Calculated properties

With r2SCAN meta-GGA, we obtain for the H_i-N_i defect pair in cubic Ir (Fm-3m, #225) (supercell size: 108 sites) (remark: not checked against measurements; only an order of magnitude, with no vibrational entropy) a base-10 logarithm of the mass-action constant for pair formation at 100 °C (dilute solution, concentrations per host atom) of 1.8 and a base-10 logarithm of the mass-action constant for pair formation at 400 °C (dilute solution, concentrations per host atom) of 1.5.

With PBEsol on rescaled r2SCAN geometries, we obtain for a free-standing 0.97 nm diameter [100] nanowire of Mo3Al (Pm-3n) (24 atoms per repeat, as Al6Mo18) (remark: this method missed its lab check on elements' work functions) a Φ of 4.23 eV.